HSE06 run on AlN, B_Al-Zr_Al associate, charge -1, spin 1, about Cs symmetry, nucleus: Zr with 5 N at 2.13 to 2.60 Å, part of the defect and with the most spin (remark: hardly checked against measurements for such a metal; sensitive to the k-mesh; much of the isotropic part may be the PAW potential's error; the isotropic part is numerically unsure by about 3 MHz; the orbital term is left out, and may be large; the isotropic part lacks core polarization) finished: principal ⁹¹Zr hyperfine value (smallest in size) = 4.13 MHz, principal ⁹¹Zr hyperfine value (middle in size) = -7.37 MHz, principal ⁹¹Zr hyperfine value (largest in size) = 17.2 MHz
HSE06-D3(BJ)//r²SCAN+rVV10 run on CuBr (110), reaction Cu(TMEDA)* + Br* → Cu vacancy + CuBr(TMEDA)(g) (TMEDA = tetramethylethylenediamine) at a top Cu atom (originally bonded to 3 Br), 1.78 nm² surface cell (remark: not checked against measurements; the whole slab distorted, so it may not be the real surface) finished: desorption energy of the etch product = 2.31 eV
r²SCAN+rVV10 run on Al₃O₃N in the amorphous state, reaction Al-N + H2 → Al-H + H-N of one molecule with one Al-N bond, at one 1.85 Å bond picked as typical, with the attacked Al bonded to 2 O and 2 N, and the leaving N to 4 Al at angles of 85°, 107° and 125° to the bond, at the transition state (remark: a learned potential made the glass; other bonds change too; the attacked bond doesn't fully break) finished: Bader charge of the attacked Al = 2.44 e, Bader charge of the leaving N = -2.13 e, Bader charge of the molecule's attacking H = -0.61 e, Bader charge of the transferred H = 0.30 e
r2SCAN run on monoclinic ZrO2 [P21/c], N on O's site next to Sc on Zr's site, in its lowest form at each charge (remark: the supercell may bias an open shell's anisotropy; not checked against measurements) finished: slope of the formation energy with tensile biaxial strain in the (001) plane (charge +1, Fermi level at the valence band top) = -8 meV/%, slope of the formation energy with tensile strain under uniaxial stress along [100] (charge +1, Fermi level at the valence band top) = -28 meV/%
r²SCAN+rVV10 run on MFM capacitor at V = 0 (film: Pca21 Hf₀.₅Zr₀.₅O₂ (001), both electrodes: W (110)), 8 cation planes thick, ordered alloy, bcc W strained to fit the film, abrupt single-domain model, polarization counted from cubic fluorite, polarized from bottom to top, with one added O atom in the top electrode, one per 79 Å², neutral cell, planes counted from the interface that the polarization points away from (remark: not checked against measurements) finished: defect-induced band shift relative to the Fermi level in cation plane 7 = -0.02 eV, defect-induced band shift relative to the Fermi level in cation plane 8 = -0.05 eV
ωB97M-V/SMD//B3LYP-D4 run on reaction H₂O + Cd(OH)(TeH)(H₂O)₂ → Cd(OH)₂(H₂O)₂ + TeH₂ in aqueous solution, pure water as a continuum only, non-dissociated solutes at 1 mol/L (remark: checked against only a few measurements) finished: Gibbs energy of reaction at 25 °C = 99.8 kJ/mol, electronic energy of reaction = 127.2 kJ/mol
PBEsol on r²SCAN geometries run on TaN [P6̄2m, hexagonal], dissolved Si, rich limits from the elemental reference phases or the onset of spontaneous vacancy formation, neglecting secondary compound phases (remark: the same calculation in r2SCAN missed its lab check; may not be converged with the cell's size; this route is in doubt) finished: equilibrium activation energy of diffusion by Ta vacancies, from its most stable site (Ta-rich) = 6.79 eV, equilibrium activation energy of diffusion by Ta vacancies, from its most stable site (N-rich) = 4.10 eV
PBEsol run on perovskite SrZrO₃ with 1 Zr substituting for Sr and 1 Sr vacancy per 8 formula units, most favourable arrangement found, vanishing stress tensor, Pmm2, pseudocubic setting with a ≤ b ≤ c (remark: the same calculation in PBEsol on the r2SCAN+rVV10 structure missed its lab check) finished: optical permittivity along a = 4.74, optical permittivity along b = 4.63, optical permittivity along c = 4.66
rev-vdW-DF2 run on Ge(100)-(2×1), with one SH and one H on each dimer, and every SH on the same side of the row, band of the symmetric Si-C stretch of CH3 bonded to Si (one mode per cell) at the reacting site after the step S-H* + SiMe3(NMe2) → S-SiMe3* + HNMe2, 1.3 nm² cell (remark: not checked against measurements; the product may have lower forms) finished: infrared intensity (per cell, field normal to the surface) = 8.8 km/mol
binary-encounter-Bethe (BEB) theory on G0W0 levels//ωB97X-D3(BJ) run on gaseous SnBr3I, name: tribromoiodotin (remark: not checked against measurements) finished: total electron-impact ionization cross section at 100 eV = 19.5 Å², total electron-impact ionization cross section at 200 eV = 14.3 Å², total electron-impact ionization cross section at 500 eV = 7.87 Å², total electron-impact ionization cross section at 1000 eV = 4.64 Å²
r²SCAN+rVV10 run on α-cristobalite SiO₂(101) surface with 4.9 single silanol groups/nm², reaction O-H* + Ta(OMe)5 → O-Ta(OMe)4* + MeOH (first ligand exchange), 1.63 nm² supercell (remark: so low a frequency is only rough) finished: lower bound on the transition state's imaginary frequency = 143 cm-1
PBEsol run on hydroxylated (1̄11) surface of monoclinic HfO₂ with 2.3 terminal OH/nm² and 2.3 bridging OH/nm², band of the O-H stretch of hydrogen-bonded OH bonded to two Hf (the lower in wavenumber of 2 such; one mode per cell) at the reacting site after the step O-H* + MoF6 → O-MoF5* + HF, cell area 1.3 nm² (remark: not checked against measurements; other bonds also changed, which the equation doesn't show; the product may have lower forms; rough, from few k-points) finished: infrared intensity (per cell, summed over both in-plane directions) = 2600 km/mol
PBEsol run on Ni [Fm-3m], in shear on (111) along [1-10], other stresses relaxed finished: stiffness of the softest long-wavelength acoustic wave (at 12.2% shear strain) = 10.3 GPa
r2SCAN run on WC [P6̄m2, hexagonal], Pᵢ center, minimum-energy configuration, P_C plus kicked-out C, P coordination 6 W + 9 C, off-lattice host C finished: vibrational energy ħω of P in the fixed host (lowest of three modes) = 59 meV, vibrational energy ħω of P in the fixed host (middle of three modes) = 62 meV, vibrational energy ħω of P in the fixed host (highest of three modes) = 64 meV
r²SCAN+rVV10 run on monoclinic (P21/c) ZrO2 with Ca on 3.12% of the cation sites, compensating vacancies on 1.56% of the O sites and uncompensated vacancies on 3.12% of the O sites, stress-free, one quasi-random Zr31CaO61 cell (remark: not checked against measurements; a structure wasn't relaxed in its final electronic state; sensitive to the k-mesh or electronic state) finished: energy relative to the polar Pca21 phase = -26.7 meV per formula unit
HSE06 run on YAG (Al₅Y₃O₁₂) [Ia3̄d, cubic], Re_Y center (remark: spin-orbit coupling matters here, and is left out; less sure for a partly filled d or f shell; the host's gap may be too narrow) finished: transition level above valence band (+3/+2) = 1.29 eV, transition level below conduction band (+3/+2) = 4.99 eV, transition level above valence band (+2/+1) = 2.56 eV, transition level below conduction band (+2/+1) = 3.72 eV, transition level above valence band (+1/0) = 3.95 eV, transition level below conduction band (+1/0) = 2.33 eV
HSE06 run on Al vacancy near the interface of a SiO₂ layer on the polar faces of Al₀.₂₅Ga₀.₇₅N, distance into Al₀.₂₅Ga₀.₇₅N from interface 1 of 3.1 Å, interface 1 being the metal-polar (0001) face of Al₀.₂₅Ga₀.₇₅N against SiO₂, neighbours 4 N (remark: one site in one model; includes a wider rearrangement of the stack; not converged with the cell's size; this method missed its lab check) finished: effective correlation energy U (charge -2) = 0.27 eV
PW6B95-D3(BJ)//ωB97X-D3(BJ) run on pre-reactive complex of the abstraction NbF₅ + GeH₃ → NbF₄ + GeH₃F in the gas phase, spin doublet (remark: not checked against measurements) finished: enthalpy at 298 K relative to the separated reactants = -20.0 kJ/mol
HSE06 ΔSCF run on nitrided SiO₂/Si(001), O atom (bonded to 2 Si at 1.59 to 1.60 Å with an angle of 168°; 4.0 Å from the defect's centre; 2.9 Å into the amorphous SiO2 from the interface) at a Si dangling bond (backed by three Si, a model of the Pb1 centre) with added F (charge 0; at the interface) in a stack (remark: atoms' shifts narrowly missed their lab check; one small model of the interface) finished: core-level O 1s binding-energy shift (relative to the mean line inside the amorphous SiO2 without the defect) = 0.16 eV
r²SCAN ΔSCF on HSE06 geometries run on GeO₂/Ge(001), O atom (bonded to 2 Ge at 1.74 to 1.78 Å with an angle of 140°; 3.7 Å from the defect's centre; 1.8 Å into the amorphous GeO2 from the interface) at a Ge dangling bond (backed by three Ge) (charge 0; spin moment 1 μB; 0.8 Å into the Ge from the interface) in a stack (remark: atoms' shifts narrowly missed their lab check; one small model of the interface; the mean of any spin-split line) finished: core-level O 1s binding-energy shift (relative to the same atom without the defect) = -0.03 eV
PBEsol run on Al [Fm3̄m, cubic], adsorbed atomic C on the (111) surface, (332) vicinal, no reconstruction, step B (close-packed, triangular microfacet), 13.1 Å terraces, 1 C/8.5 Å of step (remark: the same calculation in r2SCAN+rVV10 missed its lab check; sensitive to the k-mesh) finished: binding energy to the step (from its best terrace site to its best step site, positive if it gathers at steps) = 0.22 eV, change in the step energy per length (on moving the C from the terrace to the step) = -26 meV/Å, log10 of the ratio of its best step site's occupancy to its best terrace site's (dilute Boltzmann estimate at 25 °C) = 3.8, log10 of the ratio of its best step site's occupancy to its best terrace site's (dilute Boltzmann estimate at 200 °C) = 2.4, log10 of the ratio of its best step site's occupancy to its best terrace site's (dilute Boltzmann estimate at 400 °C) = 1.7
HSE06 (relaxed in HSE06) + transition-state theory with r²SCAN prefactors run on interstitial H in amorphous InGaZnO4 of low density (5.24 g/cm³), mean over samples (remark: a learned potential made the glass; the activation energy is too high, to judge by measurements) finished: log10 of the defect's diffusivity in cm²/s (at 100 °C, Fermi level at the conduction band minimum, with trapping at charge -1) = -17.9, log10 of the defect's diffusivity in cm²/s (at 200 °C, Fermi level at the conduction band minimum, with trapping at charge -1) = -14.5, log10 of the defect's diffusivity in cm²/s (at 300 °C, Fermi level at the conduction band minimum, with trapping at charge -1) = -12.4, log10 of the defect's diffusivity in cm²/s (at 400 °C, Fermi level at the conduction band minimum, with trapping at charge -1) = -10.8
r²SCAN on HSE06 geometries run on wurtzite ZnO [P63mc], Cu on Zn's site next to a vacancy of O, charge 0, spin 1/2, about Cs symmetry, nucleus: Zn with 3 O at 2.00 to 2.01 Å, 2.99 Å from the atom with the most spin (remark: this charge is never the stable one) finished: quadrupole coupling eQVzz/h of ⁶⁷Zn = 7.36 MHz, net spin on the atom (in its Voronoi cell) = 0.023 electrons
r²SCAN+rVV10 run on free-standing TiO₂(110) thin film (rutile, P42/mnm, 6 cation layers), 2x1 cell, bare film, Mg-doped at 1 Ti sites with 1 O vacancy, cell area 38 Å², dopants in the 2nd cation layer (remark: not checked against measurements) finished: mean effective coordination number of Mg = 6.0, mean bond length of Mg = 2.043 Å, mean Bader charge of Mg = 1.69 e, shortest distance from Mg to O vacancy = 4.13 Å, mean change in the bond vectors far from the dopants = 0.03 Å